Calculations on rhombohedral CsPt<sub>2</sub>S<sub>3</sub> [No. 166] with r²SCAN+rVV10 yield a density of 6.79 g/cm³, an energy above competing phases of -51 meV/atom and a cohesive energy of 4.53 eV/atom.